Calculated properties

rev-vdW-DF2 run on bare NiAl(110) surface, ordered monolayer of the phosphonic acid C10H6F17O3P (R-PO(OH)2 → RPO3H* + ½ H2, R = 1H,1H,2H,2H-perfluorodecyl), 2.47 molecules per nm², 2 per cell (remark: this kind of calculation missed its lab check) finished: molecular layer thickness, taken as the vertical distance from the uncoated surface's top atom to the layer's top atom, H not counted = 12.1 Å
HSE06 ΔSCF run on amorphous Al2O3 on amorphous In3GaZn2O8, Al atom (bonded to 3 O at 1.81 to 1.84 Å and 1 Al at 2.77 Å; 1.5 Å from the defect's centre; 2.0 Å into the amorphous Al2O3 from the interface) at an O vacancy (charge 0; 2.1 Å into the amorphous Al2O3 from the interface) in a stack (remark: atoms' shifts narrowly missed their lab check; one small model of the interface; the frozen core made Al's shifts 12% off in test molecules) finished: Al 2p binding energy shift with respect to the same atom without the defect = -0.37 eV